Simulation summary

1. SiH(NMe2)3 adsorbed on aminated monoclinic HfO2(001), with 3.8 bridging NH2 and 3.8 bridging OH per nm², coverage 0.95 per nm², intact: r2SCAN+rVV10 (remark: the surface is metastable, as it has a lower form) shortest interfacial H-Hf bond, adsorbate H to substrate Hf 2.45 Å, largest change in Si-H bond length on adsorption 0.014 Å
2. Nb substituting for Mo next to O substituting for Te in free-standing single-layer 2H-MoTe2: HSE06 (remark: the carrier is lower when delocalised; such values missed their lab check) (1+/0) defect level above the top of the valence band -0.24 eV, (1+/0) defect level below the bottom of the conduction band 1.81 eV, charge-state transition energy E(+1/0) on the absolute vacuum scale -5.45 eV
3. oxygen-modified NiSi(010) (initially bare, 28.3 adsorbed O/nm², Pnma indexing with b as the smallest lattice constant), removal of one surface atom as SiO(g), 1.13 nm² cell: r2SCAN+rVV10 (remark: not checked against measurements; a rebuilt layer, which a real surface needn't reach; an upper bound; r2SCAN+rVV10's magnetism here may be an artefact; the starting surface has a lower form) removal energy at the easiest site found, with any ligands taken from the surface 6.96 eV
4. clean InP(110) surface, Cl atom (bonded to Mo; Cl-Mo 2.28 Å) of intact adsorbed MoO2Cl2, coverage 0.68 per nm²: HSE06 ΔSCF on r2SCAN+rVV10 geometries (remark: its lab check passed, but had no case like this; less sure, as electrons probably drifted into a level that the hole pulls down) Cl 2p3/2 binding energy (referenced to the vacuum level of the adsorbate-free surface, calibrated to one measured line) 203.65 eV
5. reaction Rh(cod)(Cp)* + O* → Rh(cyclo[CH2CH2CHCHCH2CHCHCH])(Cp)* + OH* on Rh(211) precovered with 7.9 O per nm², 1.78 nm² cell, cod: 1,5-cyclooctadiene: optB88-vdW//rev-vdW-DF2 (remark: the same calculation in rev-vdW-DF2 missed its lab check on clean surfaces' barriers; the barrier may be too high, as the path starts above the reactants' lowest state; the layer rearranges into a higher form than its reference, and a lower one may exist; the clean surface's cell may differ in width; it binds differently on the clean surface) TS energy shift, covered minus clean surface, gas-referenced 2.43 eV
6. surface reaction AlH2F* → AlHF* + H* on aluminum-terminated D023-ZrAl3(110): harmonic transition-state theory on r2SCAN+rVV10//rev-vdW-DF2 (remark: the same calculation in rev-vdW-DF2 missed its lab check on barriers) log10 of the forward rate constant in s⁻¹ at 200 °C 10.3, log10 of the forward rate constant in s⁻¹ at 300 °C 10.9, log10 of the forward rate constant in s⁻¹ at 400 °C 11.3, log10 of the reverse reaction rate per site in s⁻¹ at unit coverages and 300 °C 11.8, log10 of the reactive sticking coefficient at 300 °C 0.0
7. a bilayer of MoSSe (Se-Mo-S from the bottom) on MoSSe (S-Mo-Se from the bottom) sliding from AbA BcB to AbA CaC stacking, under a vertical pressure of 1 GPa, sites lettered from the bottom, anions in capitals: r2SCAN+rVV10 (remark: not checked against measurements) a (fixed at the monolayer value) 3.236 Å, lone-MoSSe-layer potential step magnitude on this lattice 0.741 V, change in electrostatic potential difference across the slab (vacuum above minus vacuum below) 95.2 mV, switchable P_2D (half the absolute change in vertical dipole per area) 0.421 pC/m, sliding energy barrier 18.86 meV per unit cell, sliding energy barrier per unit area 2.080 meV Å⁻²
8. β-ZrF4(100) with one added ZrF4 unit, reaction Zr* + 4 F* + 2 Hdmae(g) → ZrF2(dmae)2(g) + 2 HF(g) (dmae = 2-dimethylaminoethoxide) at the added Zr atom (originally bonded to 6 F), 1.54 nm² cell: r2SCAN+rVV10 (remark: this method missed its lab check on which materials etch) net reaction energy per atom removed 1.74 eV
9. pristine W(110), surface W atom (bonded to H and 10 W, and to C of the adsorbate; level with the adsorbate-free surface's top heavy atom) beside intact adsorbed butanal, coverage 0.88 per nm²: PBEsol ΔSCF on r2SCAN+rVV10 geometries (remark: its lab check passed, but had no case like this) EB(W 4f7/2) (EF = 0, calibrated to one experimental line) 31.23 eV, W 4f7/2 chemical shift referenced to the substrate's own W 4f7/2 line -0.17 eV
10. hafnium mononitride (Fm-3m), substitutional Cr on the Hf site: r2SCAN (remark: not checked against measurements) dissolution energy of Cr with elemental bulk Cr and Hf as reference states 2.55 eV
11. ZrO2 in the tetragonal P42/nmc phase with 3.12% lanthanum and 3.12% vanadium substitution on the cation sublattice, stress-free, one quasi-random Zr30LaVO64 cell: LDA (remark: the same calculation in r2SCAN+rVV10 missed its lab check) relative energy with respect to the ferroelectric Pca2_1 phase -23.5 meV per formula unit
12. polar orthorhombic (Pca21) ZrO2 with Ca on 6.25% of the cation sites and compensating vacancies on 3.12% of the O sites, (001) film at 0% biaxial strain, one quasi-random Zr30Ca2O62 cell, uniform polarization reversal with oxygen crossing the cation planes, through Pbcm: HSE06 on r2SCAN+rVV10 geometries (remark: not checked against measurements; the polar phase is strongly distorted) energy barrier to polarisation reversal, ΔEb 188.6 meV per formula unit
13. short-circuited Ti(0001)/wurtzite Al0.86B0.14N(0001)/Ti(0001) capacitor, 8 cation planes thick, ordered alloy with zigzag chains of the rarer cation, hcp Ti strained to fit the film, single domain: RPBE on r2SCAN+rVV10 geometries (remark: not checked against measurements; an electrode reconstructed; an interface reacted) through-thickness electric field in the film (positive along P, negative against it) 0.0 MV/cm
14. (Si, Ce) co-doped monoclinic Hf0.5Zr0.5O2 (P21/c) with 3.12% Si and 3.12% Ce on the cation sites, stress-free, one quasi-random Hf15Zr15SiCeO64 cell: r2SCAN (remark: not checked against measurements) shortest cell edge in the pseudocubic setting 5.162 Å, intermediate-length cell edge in the pseudocubic setting 5.177 Å, maximum pseudocubic lattice parameter 5.357 Å
15. a-TeO2, reaction Te-O + NH3 → Te-NH2 + H-O of one molecule with one Te-O bond, at one 1.95 Å bond picked for a low transition state, with the attacked Te bonded to 4 O, and the leaving O to 2 Te at an angle of 134° to the bond: transition-state theory on r2SCAN+rVV10 (remark: not checked against measurements; a learned potential made the glass; leaves out any barrier to the bond's final parting; no tunnelling or back reaction) log₁₀ A (pre-exponential factor A in s⁻¹, with zero-point correction, 25 °C) 15.3, log10(k/s⁻¹) at 400 °C, with the molecule already next to the bond 9.9, decadic logarithm of the rate in s⁻¹, normalised per bond, with the dissolved molecules in equilibrium with 1 bar of gas at 400 °C 0.4, log₁₀ A (pre-exponential factor A in s⁻¹, with zero-point correction, 400 °C) 14.2, log10(k/s⁻¹) at 900 °C, with the molecule already next to the bond 11.4, decadic logarithm of the rate in s⁻¹, normalised per bond, with the dissolved molecules in equilibrium with 1 bar of gas at 900 °C 2.5
16. In-Ga-O in the amorphous phase (In:Ga at. ratio 1:1), O atom (bonded to 1 In and 2 Ga; 2.83 Å from the defect) at an O vacancy (charge +2; the missing O was bonded to 1 In and 2 Ga; nearest metals In at 2.4 Å, Ga at 2.9 Å, In at 3.3 Å, Ga at 3.4 Å and Ga at 3.5 Å): r2SCAN (remark: such values missed their lab check; a learned potential made the glass; includes a lasting rearrangement of the glass) ¹⁷O QCC (C_Q) 6.25 MHz, electric field gradient asymmetry parameter 0.32
17. protonolysis reaction BBr3(g) + CH3SH(g) → BBr2SCH3(g) + HBr(g): PBE0-D3(BJ)//ωB97X-D3(BJ) (remark: the same calculation in ωB97M-V missed its lab check on activation energies) enthalpy of activation at 298 K (singlet pathway, from separated reactants) 23.3 kJ/mol
18. Si0.5Ge0.5(100), with OH on each dimer's Si and H on its Ge, on alternate sides of the row, etch step (*GeH)(*Si)2Si(OH) + HF(g) → (*GeH)(*Si)2SiF + H2O(g) (HF replacing OH), at the Si that starts bonded to O at 1.66, Si at 2.35, Si at 2.36 and Ge at 2.47 Å, whose 1.66 Å bond breaks, 1.22 nm² cell: HSE06-D3(BJ)//r2SCAN+rVV10 with a ωB97M-V cluster correction (remark: not checked against measurements; one random arrangement of the alloy) E_ads of the reactant (negative if bound) -0.63 eV, ΔE (separated reactants → separated products) -0.39 eV, ΔE (separated reactants → adsorbed products) -0.82 eV, desorption energy E_des of the volatile product 0.44 eV
19. CH3-terminated Si(111) (one CH3 per surface Si atom), N atom (in N2O; bonded to N and O) of reacted N2O (turned into CH3N2O (with CH3 from the slab, on Si)), coverage 0.87 per nm²: PBEsol ΔSCF on r2SCAN+rVV10 geometries (remark: not checked against measurements; other products may be lower; less sure, as electrons probably drifted into a level that the hole pulls down) core-level N 1s binding-energy shift (relative to N bonded to N and O in gaseous N2O) -7.65 eV
20. CuAl2 (I4/mcm), La migration by the vacancy mechanism, on Al's site, paired with a vacancy of Al, rich limits set by the pure elements or spontaneous vacancies, ignoring other compounds: optB86b-vdW on r2SCAN geometries (remark: the same calculation in r2SCAN missed its lab check; an upper bound; diffusion in real samples may be far faster) activation energy of diffusion with equilibrium vacancies, Cu-rich 1.60 eV, activation energy of diffusion with equilibrium vacancies, Al-rich 1.84 eV
21. polar orthorhombic (Pca21) ZrO2 with Lu on 6.25% of the cation sites and compensating vacancies on 1.56% of the O sites, clamped to the polar phase's (111) plane at -2% biaxial strain, in its own lowest orientation, one quasi-random Zr30Lu2O63 cell: HSE06 on r2SCAN+rVV10 geometries (remark: not checked against measurements) relative energy with respect to the ferroelectric Pca2_1 film -0.7 meV per formula unit
22. monoclinic zirconium dioxide (P2_1/c), substitutional Nb on the Zr site complexed with substitutional Mg on the Zr site, charge -2, spin 1/2, about C1 symmetry, nucleus: O with 1 Zr at 1.98 Å, 1 Nb at 1.99 Å and 1 Mg at 2.16 Å, 1.99 Å from the atom with the most spin: PBEsol on HSE06 geometries (remark: the sign means little, as η is near 1) ¹⁷O quadrupolar coupling constant CQ -1.35 MHz
23. cassiterite (stannic oxide), substitutional Cr on the Sn site, charge -1, spin 3/2, about D2h symmetry, nucleus: Sn with 6 O at 2.04 to 2.09 Å, 3.15 Å from the atom with the most spin, mean of 2 alike: r2SCAN on HSE06 geometries (remark: the isotropic part lacks core polarization) Fermi contact term of the ¹¹⁹Sn hyperfine interaction -156 MHz, A_dip(¹¹⁹Sn) (A∥ = A_iso + 2A_dip) -1.95 MHz
24. reaction AlH3(N(CH3)3)* → AlH2(N(CH3)3)* + H* on Al-terminated γ-TiAl(110) precovered with 6.6 I per nm², 1.37 nm² cell: harmonic transition-state theory on r2SCAN+rVV10//rev-vdW-DF2 (remark: the same calculation in rev-vdW-DF2 missed its lab check on clean surfaces' barriers; the layer rearranges into a higher form than its reference, and a lower one may exist; it may split as it lands; the surface itself rearranges; may include a further rebuilding of the surface; no saddle was found on the path; the slab's lower magnetic state isn't used; may be too fast, as any rise to the separated fragments isn't counted) log10 of the forward rate constant in s⁻¹ at 200 °C 12.1, log10 of the forward rate constant in s⁻¹ at 300 °C 12.3, log10 of the forward rate constant in s⁻¹ at 400 °C 12.5
25. amorphous In-Ga oxide (In:Ga = 1:2), O atom (bonded to 1 In and 2 Ga; 1.56 Å from the defect) at interstitial H (charge -1; as a hydroxyl; nearest metals Ga at 2.4 Å, Ga at 2.5 Å, Ga at 2.6 Å, Ga at 2.6 Å and In at 2.8 Å): r2SCAN (remark: not checked against measurements; a learned potential made the glass; metals trap two of the electrons, and in HSE06 such forms are almost never as stable as charge +1; includes a lasting rearrangement of the glass; without the cell's charged background, about 0.2 eV higher per unit of positive charge; with the core hole its sign may differ) O 1s XPS binding energy shift (initial-state approximation) referenced to the mean of all O sites in the defect-free film 0.30 eV, initial-state O 1s core-level binding energy shift relative to the same atom in the defect-free structure 0.08 eV
26. amorphous In-Ga-Zn oxide (In:Ga:Zn = 3:1:1), Ga atom (bonded to 4 O; 2.36 Å from the defect) at interstitial H (charge -1; as a hydroxyl; nearest metals Ga at 2.4 Å, Zn at 2.5 Å, In at 2.6 Å, In at 2.8 Å and In at 2.9 Å): LAK on r2SCAN geometries (remark: such values missed their lab check; a learned potential made the glass; it may ionize in a larger cell; metals trap two of the electrons, and in HSE06 such forms are almost never as stable as charge +1; includes a lasting rearrangement of the glass) gallium-71 quadrupolar coupling C_Q 25.4 MHz
27. amorphous SiO2 with a surface OH density of 4.1 nm⁻², reaction (O)2BCl* + H2O → (O)2B(OH)* + HCl (co-reactant's ligand exchange; following O-H* + BCl3 → O-BCl2* + HCl and then O-H* + O-BCl2* → (O)2BCl* + HCl; the grafted B is bonded to two O of the surface), 1.45 nm² cell: transition-state theory on RPBE//r2SCAN+rVV10 (remark: r2SCAN+rVV10 missed its lab check on barriers; one patch of a glass that a learned potential made) log10 of the reaction rate per free site (s⁻¹) from the gas phase at 1 Torr and 100 °C -11.1, log10 of the reaction rate per free site (s⁻¹) from the gas phase at 1 Torr and 200 °C -8.6, log10 of the reaction rate per free site (s⁻¹) from the gas phase at 1 Torr and 300 °C -7.1, log10 of the reaction rate per free site (s⁻¹) from the gas phase at 1 Torr and 400 °C -5.9
28. amorphous indium gallium zinc oxide with an atomic ratio of In:Ga:Zn = 2:1:3, O atom (bonded to 2 In and 2 Zn; 3.26 Å from the defect) at an O vacancy (charge 0; the missing O was bonded to 3 In and 1 Zn; nearest metals Zn at 1.9 Å, In at 1.9 Å, In at 2.1 Å, In at 2.3 Å and Ga at 3.3 Å): r2SCAN (remark: not checked against measurements; a learned potential made the glass; with the core hole its sign may differ) O 1s XPS binding energy shift (initial-state approximation) referenced to the mean of all O sites in the defect-free film 0.01 eV, initial-state O 1s core-level binding energy shift relative to the same atom in the defect-free structure 0.01 eV
29. the transition state of the gas-phase protolysis Rh(hfac)(CO)2 + (CH3)2NNH2 → Rh(CH3N(CH3)NH)(CO)2 + Hhfac, singlet path, step 1 of 2; Hhfac: hexafluoroacetylacetone (enol), hfac: hexafluoroacetylacetonate: ωB97X-D3(BJ) r_H–O (bond formed during the reaction) 2.01 Å, hydrogen-oxygen bond order from Mayer analysis for the bond that the reaction forms 0.03
30. one V atom on free-standing monolayer 1H-MoTe2 with one Te vacancy in the upper face: r2SCAN+rVV10 (remark: not checked against measurements; the top is a crossing of two electronic states; assumes that the spin changes freely; leaving the opening costs more) activation energy for penetration of the sheet from its lowest-energy site 2.55 eV
31. gas-phase addition W((CH3)3CN)2(N(CH3)2)2 + HCl → W((CH3)3CNH)((CH3)3CN)(N(CH3)2)2Cl: transition-state theory with Eckart tunneling on ωB97M-V//ωB97X-D3(BJ) (remark: not checked against measurements; overstated, as the saddle lies below the reactants; may be far slower at low pressure) log₁₀ reaction probability per collision (100 °C, high-pressure limit) -0.8, log₁₀ reaction probability per collision (200 °C, high-pressure limit) -1.6, log₁₀ reaction probability per collision (300 °C, high-pressure limit) -2.1, log₁₀ reaction probability per collision (400 °C, high-pressure limit) -2.4
32. adsorbed CCCHC(C)O on the Al/Cu-terminated (001) facet of the η2 phase of CuAl (lattice parameters a > c > b): rev-vdW-DF2 (remark: this method missed its lab check; the surface itself rearranges) formation energy w.r.t. CH4(g) + H2O(g) + H2(g) 7.23 eV